DFT results

## MgBiCsBr6 (space group P312)
r²SCAN+rVV10 results
bulk modulus divided by modulus of rigidity: 2.98
longitudinal sound velocity: 2.31 km s⁻¹
transverse sound velocity: 1.11 km s⁻¹
average sound speed v_avg: 1.25 km s⁻¹
Debye temperature: 110 K
κ_min: 0.22 W/(m·K)

## Mn6CrV5 (space group Immm)
r²SCAN results
remark: metallic, and in good metals electrons carry most of the heat
bulk modulus divided by modulus of rigidity: 1.09
longitudinal sound velocity: 5.52 km s⁻¹
transverse sound velocity: 3.54 km s⁻¹
average sound speed v_avg: 3.89 km s⁻¹
Debye temperature: 487 K
κ_min: 1.2 W/(m·K)

## TbAl3 (space group R-3m)
r²SCAN results
remark: metallic, and in good metals electrons carry most of the heat
bulk modulus divided by modulus of rigidity: 1.22
longitudinal sound velocity: 5.72 km s⁻¹
transverse sound velocity: 3.58 km s⁻¹
average sound speed v_avg: 3.94 km s⁻¹
Debye temperature: 438 K
κ_min: 1.0 W/(m·K)

## Ga2CuLiTe4 (space group I-4)
r²SCAN+rVV10 results
bulk modulus divided by modulus of rigidity: 2.13
longitudinal sound velocity: 3.64 km s⁻¹
transverse sound velocity: 1.96 km s⁻¹
average sound speed v_avg: 2.19 km s⁻¹
Debye temperature: 214 K
κ_min: 0.46 W/(m·K)

## CdBiS2Cl (space group Pnma)
r²SCAN results
bulk modulus divided by modulus of rigidity: 2.14
longitudinal sound velocity: 3.42 km s⁻¹
transverse sound velocity: 1.84 km s⁻¹
average sound speed v_avg: 2.05 km s⁻¹
Debye temperature: 211 K
κ_min: 0.47 W/(m·K)

## Ag2Au9Sn (space group P4/mmm)
r²SCAN results
remark: metallic, and in good metals electrons carry most of the heat
bulk modulus divided by modulus of rigidity: 12.5
longitudinal sound velocity: 2.96 km s⁻¹
transverse sound velocity: 0.80 km s⁻¹
average sound speed v_avg: 0.91 km s⁻¹
Debye temperature: 103 K
κ_min: 0.37 W/(m·K)

## Ti2Y2O5Te2 (space group I4/mmm)
r²SCAN+rVV10 results
remark: metallic, and in good metals electrons carry most of the heat
bulk modulus divided by modulus of rigidity: 1.69
longitudinal sound velocity: 4.59 km s⁻¹
transverse sound velocity: 2.64 km s⁻¹
average sound speed v_avg: 2.93 km s⁻¹
Debye temperature: 334 K
κ_min: 0.80 W/(m·K)

## SrAg8Ga4 (space group I4/mmm)
r²SCAN results
remark: metallic, and in good metals electrons carry most of the heat
bulk modulus divided by modulus of rigidity: 4.17
longitudinal sound velocity: 3.58 km s⁻¹
transverse sound velocity: 1.53 km s⁻¹
average sound speed v_avg: 1.73 km s⁻¹
Debye temperature: 195 K
κ_min: 0.53 W/(m·K)

## AlGa2Ni4Y (space group R-3m)
r²SCAN results
remark: metallic, and in good metals electrons carry most of the heat
bulk modulus divided by modulus of rigidity: 2.20
longitudinal sound velocity: 5.38 km s⁻¹
transverse sound velocity: 2.86 km s⁻¹
average sound speed v_avg: 3.20 km s⁻¹
Debye temperature: 393 K
κ_min: 1.1 W/(m·K)

## WO8P2 (space group C2/m)
r²SCAN+rVV10 results
bulk modulus divided by modulus of rigidity: 1.49
longitudinal sound velocity: 5.14 km s⁻¹
transverse sound velocity: 3.06 km s⁻¹
average sound speed v_avg: 3.39 km s⁻¹
Debye temperature: 439 K
κ_min: 1.2 W/(m·K)

## Al5Ir6Zr (space group Cmmm)
r²SCAN results
remark: metallic, and in good metals electrons carry most of the heat
bulk modulus divided by modulus of rigidity: 2.18
longitudinal sound velocity: 5.36 km s⁻¹
transverse sound velocity: 2.86 km s⁻¹
average sound speed v_avg: 3.19 km s⁻¹
Debye temperature: 392 K
κ_min: 1.0 W/(m·K)

## Pt4Sc4Y5 (space group I4/m)
r²SCAN results
remark: metallic, and in good metals electrons carry most of the heat
bulk modulus divided by modulus of rigidity: 3.96
longitudinal sound velocity: 3.82 km s⁻¹
transverse sound velocity: 1.66 km s⁻¹
average sound speed v_avg: 1.88 km s⁻¹
Debye temperature: 196 K
κ_min: 0.49 W/(m·K)

## Li2RuF6 (space group P42/mnm)
r²SCAN results
bulk modulus divided by modulus of rigidity: 1.82
longitudinal sound velocity: 4.98 km s⁻¹
transverse sound velocity: 2.81 km s⁻¹
average sound speed v_avg: 3.12 km s⁻¹
Debye temperature: 421 K
κ_min: 1.2 W/(m·K)

## μ-Fe7W6
r²SCAN results
remark: metallic, and in good metals electrons carry most of the heat
bulk modulus divided by modulus of rigidity: 1.97
longitudinal sound velocity: 5.05 km s⁻¹
transverse sound velocity: 2.78 km s⁻¹
average sound speed v_avg: 3.10 km s⁻¹
Debye temperature: 390 K
κ_min: 1.1 W/(m·K)

## MgY2Te4 (space group C2/m)
r²SCAN+rVV10 results
bulk modulus divided by modulus of rigidity: 1.81
longitudinal sound velocity: 3.62 km s⁻¹
transverse sound velocity: 2.04 km s⁻¹
average sound speed v_avg: 2.27 km s⁻¹
Debye temperature: 213 K
κ_min: 0.42 W/(m·K)

## AlRu5Ta2B2 (space group P4/mbm)
r²SCAN results
remark: metallic, and in good metals electrons carry most of the heat
bulk modulus divided by modulus of rigidity: 1.78
longitudinal sound velocity: 6.47 km s⁻¹
transverse sound velocity: 3.67 km s⁻¹
average sound speed v_avg: 4.08 km s⁻¹
Debye temperature: 520 K
κ_min: 1.4 W/(m·K)